Calculated properties

amorphous In-Ga-Zn-O (In:Ga:Zn = 2:1:3), O atom (bonded to 2 In and 2 Zn; 3.94 Å from the defect) at an O vacancy holding two H (charge +2; as one H on metal and a hydroxyl; the missing O was bonded to 4 In; nearest metals In at 2.2 Å, In at 2.2 Å, In at 2.5 Å, Zn at 3.0 Å and In at 3.1 Å) by DFT (r2SCAN) (remark: such values missed their lab check; a learned potential made the glass; includes a lasting rearrangement of the glass) -> ¹⁷O quadrupolar coupling constant C_Q 1.97 MHz, asymmetry parameter η of the electric field gradient tensor 0.58
inward diffusion of P at the Nb(110) surface, 1.6 P atoms/nm², from its most stable site on the surface to that 2.15 to 4.3 Å deep by r2SCAN+rVV10 on rescaled rev-vdW-DF2 geometries (remark: not checked against measurements) -> energy barrier for the entire pathway, neglecting zero-point vibrational energy 3.51 eV
TaAl3 [I4/mmm], D022 structure, under a constant hydrostatic tension of 2 GPa, in tension along [001], other stresses relaxed, stress and strain counted from the hydrostatic state by DFT (r2SCAN) -> length of the most stretched Ta–Al bond at 12.5% tensile strain 3.064 angstrom
monoclinic hafnium oxide, W_{Hf}–La_{Hf} complex, charge 0, spin 1/2, about C1 symmetry, nucleus: Hf with 7 O at 2.04 to 2.39 Å, 3.47 Å from the atom with the most spin by r2SCAN on HSE06 geometries (remark: hardly checked against measurements for such a metal; the isotropic part lacks core polarization) -> ¹⁷⁷Hf isotropic hyperfine parameter a_iso 6.41 MHz, ¹⁷⁷Hf anisotropic hyperfine parameter b (A∥ = a + 2b) 0.60 MHz
an O vacancy near the interface of amorphous HfO2 on amorphous SiO2 (model 2), 2.6 Å into the amorphous HfO2 from interface 1, total charge 0, reaction: the O vacancy + H2 → 2 H on its cations by HSE06 + transition-state theory with a kT/h prefactor (remark: one path at one site in one model; the products have a lower arrangement; not checked against measurements) -> log10(k_rev/s⁻¹) with zero-point energy correction at 125 °C -18.3, log10(k_rev/s⁻¹) with zero-point energy correction at 400 °C -5.3
elementary step N2O* → NO* + N* on PF3-covered Rh(111) with 3.0 preadsorbed PF3 per nm², 1.01 nm² surface supercell by harmonic transition-state theory on RPBE//rev-vdW-DF2 (remark: the saddle is mainly another motion than the bond's breaking) -> log₁₀ of the forward rate constant kf (s⁻¹) at 200 °C 8.0, log₁₀ of the forward rate constant kf (s⁻¹) at 300 °C 8.7, log₁₀ of the forward rate constant kf (s⁻¹) at 400 °C 9.2, common logarithm of the rate constant of the back reaction in s⁻¹ per site, at 300 °C and unit coverages -1.7, log₁₀ of the reaction probability per gas-surface collision at 300 °C, without blocking by the layer -6.8
vapor-phase oxidative addition (OA) step RuCl2(CO)2 + N2H4 → Ru(NH2)2Cl2(CO)2 by PW6B95-D3(BJ)//ωB97X-D3(BJ) (remark: the same calculation in ωB97M-V missed its lab check on activation energies; spin-contaminated) -> ΔHTS (298 K, singlet, step 2 of 2, vs. separated reactants) 31.6 kJ/mol
hexagonal lanthanum oxide [No. 164], C_{La}, spin magnetic moments of 1 and 2 μB in charge states -2 and -3, respectively, metastable in charge state -2 by DD-r2SCAN (remark: one charge is never the lowest (negative U); the same atoms are lower as another defect; the carrier changes its orbital on the way; one vibration describes it poorly; the host also self-traps holes; such barriers missed their lab check, and real ones can be far lower) -> Marcus barrier for hole capture in charge state -3 1.32 eV
bixbyite indium oxide, N_{O}–Hf_{In} complex, most stable geometry for each charge state by DD-r2SCAN (remark: the pair may not be bound; not checked against measurements) -> (0/1+) level relative to the valence band maximum 2.04 eV, pressure dependence of the (+1/0) level above EV, d(ET − EV)/dP -6 meV/GPa, pressure coefficient of the (+1/0) transition level relative to the conduction band, as depth below the CBM 42 meV/GPa
amorphous ZnSnO3, one Ne atom, at one cell's bottleneck, in a ring of 2 Sn, 4 Zn and 6 O atoms, centred 1.44 Å from the nearest atom of the undisturbed glass, closest contact Ne to O 2.18 Å, at the transition state by r2SCAN+rVV10 (remark: a learned potential made the glass; bonds of the glass change) -> highest harmonic eigenfrequency of the guest with the glass immobilised 440 cm^-1, harmonic wavenumber ν̃ of the 2nd highest guest mode in a rigid glass matrix 170 cm^-1
diamond-cubic germanium [No. 227], S_{Ge}–B_{Ge} complex, net magnetization 0 μB (q = +1), 1 μB (q = 0) by DD-r2SCAN + one-dimensional multiphonon theory with HSE06 coupling (remark: from an extrapolated curve; such values missed their lab check badly, and real capture can be far faster) -> direct nonradiative multiphonon hole capture cross section at room temperature, initial charge state 0 5.5e-15 cm²
thermal ALD of CoAl on Al/Co-terminated CoAl(110) from Co(tmeda)Cl2, then Al(CH3)3, doses: 10 Pa for 2 s then 100 Pa for 10 s, with 5 s purges, tmeda: tetramethylethylenediamine by a mean-field microkinetic model on optB88-vdW//rev-vdW-DF2 (worse than guessing on published processes) (remark: this model missed its lab check; the model has no sink for the precursor's carbon, so any that stays limits growth; no growth of CoAl, with solid C favoured; that may be false, as this functional puts deposition too far uphill) -> net Al gain per ALD cycle at a substrate temperature of 100 °C 0.00 atoms/nm², net Co gain per ALD cycle at a substrate temperature of 100 °C 0.00 atoms/nm²
ZnTe [F-43m], in tension along [100], other stresses relaxed by DFT (r2SCAN) (remark: past the first instability in r2SCAN) -> length of the most stretched Zn–Te bond at 30% tensile strain 2.840 angstrom, length of the most stretched Zn–Te bond at 32.5% tensile strain 2.864 angstrom, length of the most stretched Zn–Te bond at 35% tensile strain 2.888 angstrom, length of the most stretched Zn–Te bond at 37.5% tensile strain 2.913 angstrom, length of the most stretched Zn–Te bond at 40% tensile strain 2.937 angstrom, length of the most stretched Zn–Te bond at 42.5% tensile strain 2.956 angstrom
α-quartz silica, S_{O}–Mg_{Si} complex, q = +1, S = 1/2, approximately C1 symmetry by hybrid DFT (HSE06) (remark: this charge is never the stable one) -> combined contribution of all magnesium atoms to the net spin magnetisation 0.00 electrons, combined contribution of all oxygen atoms to the net spin magnetisation 0.31 electrons, combined contribution of all sulfur atoms to the net spin magnetisation 0.68 electrons, combined contribution of all silicon atoms to the net spin magnetisation 0.01 electrons
freestanding rutile-type GeO2 (P42/mnm) nanosheet with (110) faces and a thickness of 8 cation layers, without adsorbed species by LDA on r2SCAN+rVV10 geometries (remark: not checked against measurements) -> specific surface energy (mean of both faces) 1.3 J/m2, E − E_bulk(rutile, P42/mnm) 182.0 meV per cation, abs. face-to-face vacuum-level offset 0.00 eV
gaseous SbH2(OSiMe3), name: dihydrido(trimethylsiloxo)antimony by binary-encounter-Bethe (BEB) theory on G0W0 levels//ωB97X-D3(BJ) (remark: not checked against measurements) -> total ionization cross section at an incident electron energy of 70 eV 20.0 Å², total ionization cross section at an incident electron energy of 100 eV 19.1 Å², total ionization cross section at an incident electron energy of 200 eV 14.8 Å², total ionization cross section at an incident electron energy of 500 eV 8.47 Å², total ionization cross section at an incident electron energy of 1000 eV 5.09 Å²
clean m-ZrO2(-111), O atom (bonded to H and O; donating an H bond to O) of intact adsorbed H2O2, coverage = 0.75/nm2 by HSE06 ΔSCF on r2SCAN+rVV10 geometries (remark: its lab check passed, but had no case like this; at best metastable, as a reacted form is lower; less sure, as electrons probably drifted into a level that the hole pulls down) -> O 1s BE (vs. E_vac of the adsorbate-free surface, one-point calibration to experiment) 538.31 eV, O 1s binding energy shift relative to the substrate peak 3.13 eV
aqueous cleavage of the Si-Sb bond of SiF3-SbH2 (a cluster model of antimony-doped silicon) by F⁻, 3 extra explicit H2O, [etchant] = 1 M, associative pathway by DLPNO-CCSD(T)/CBS//B3LYP-D4 plus ωB97M-V/SMD solvation (remark: this method missed its lab check) -> relative Gibbs energy of TS4 (hydrogen transfer, 25 °C, separated reactants taken as zero) -5.1 kJ/mol, ΔGPC relative to isolated reactants (T = 25 °C) -101.5 kJ/mol
w-aluminum nitride, N_{i}–Zr_{Al} complex, charge +1, spin 1/2, about C1 symmetry, nucleus: Al with 4 N at 1.85 to 1.87 Å, 2.7 Å from the atom with the most spin by hybrid DFT (HSE06) -> ²⁷Al CQ 8.67 MHz, ηQ 0.50, net spin within the atom's Voronoi cell 0.026 electrons, s-orbital spin population in the atom's PAW sphere 0.007 electrons, site-projected net spin of p character (PAW sphere) 0.015 electrons, d-orbital spin population in the atom's PAW sphere 0.007 electrons
Rh(CH2CHCH2)(CO)2* dissociation to Rh(CH2CHCH)(CO)2* and H* on the Al/Rh-terminated RhAl(110) surface with 15.8 preadsorbed Rh atoms per nm², 1.01 nm² surface supercell by RPBE//rev-vdW-DF2 -> apparent activation barrier, referenced to the gas-phase reactant -1.45 eV, TS energy shift, covered minus clean surface, gas-referenced -1.33 eV
trigonal diniobium nitride (Nb2N) [No. 162], vacancy-assisted Ta migration, on the Nb sublattice, in a pair with one Nb vacancy by DFT (r2SCAN) (remark: not checked against measurements) -> vacancy–solute binding energy, positive for attraction 0.03 eV
bare β-Si3N4(0001), surface N atom (bonded to 2 Si, and to Si of the adsorbate; 0.3 Å below the adsorbate-free surface's top heavy atom) beside intact adsorbed SiHCl3, coverage 0.67 per nm² by r2SCAN on r2SCAN+rVV10 geometries (remark: the surface is metastable, as it has a lower form; at best metastable, as a reacted form is lower) -> Bader charge on N in the ground state -2.27 e, final-state partial charge on N from Bader analysis, including the charge of the core hole -1.72 e
BBr3 + CH3SH → BBr2SCH3 + HBr (gas-phase protonolysis) by transition-state theory with Eckart tunneling on PW6B95-D3(BJ)//ωB97X-D3(BJ) (remark: the same calculation in ωB97M-V missed its lab check on rates) -> log₁₀ of the rate coefficient in cm³ molecule⁻¹ s⁻¹ at 100 °C in the high-pressure limit -20.1, log₁₀ of the rate coefficient in cm³ molecule⁻¹ s⁻¹ at 200 °C in the high-pressure limit -18.9, log₁₀ of the rate coefficient in cm³ molecule⁻¹ s⁻¹ at 300 °C in the high-pressure limit -18.0, log₁₀ of the rate coefficient in cm³ molecule⁻¹ s⁻¹ at 400 °C in the high-pressure limit -17.4
the gas-phase ion-pair formation e⁻ + Sc(NMe2)2(OH) → Sc(NMe2)2⁺ + OH⁻ + e⁻ by r2SCAN-D4//ωB97X-D3(BJ) (remark: not checked against measurements) -> thermodynamic threshold (T = 0 K) 9.01 eV